The (0001) surface of VSbI2 (P-3m1) was studied in r2SCAN+rVV10, where its IP equals 4.9 eV.
The (001) surface of KCu2H3P2O8F2 (C2/m) was studied in DFT-r2SCAN, where its IP equals 4.6 eV.
Within DFT-r2SCAN, the (101) surface of Cu5SiAsS7 (P21) is found to have an IP of 5.1 eV.
The (121) facet of dysprosium orthoaluminate (DyAlO3) (Pnma) was studied in DFT-r2SCAN (remark: 4f levels left out), where its IP equals 6.7 eV.